Computed values

La-Ag-Au compound La6Ag3Au in P21/m, No. 11; DFT (r2SCAN); states at Fermi level with spin-orbit coupling 0.88 per eV per atom
Sr-Au-Al compound Sr3Au2Al4 in C2/m, No. 12; DFT (r2SCAN); states at Fermi level with spin-orbit coupling 0.48 per eV per atom
LaPdSbH in P3m1, No. 156; DFT (r2SCAN); states at Fermi level with spin-orbit coupling 0.21 per eV per atom
Y3Ir3Si (yttrium iridium silicide) in C2/m, No. 12; DFT (r2SCAN); states at Fermi level with spin-orbit coupling 0.47 per eV per atom; cohesive energy with spin-orbit coupling 6.09 eV/atom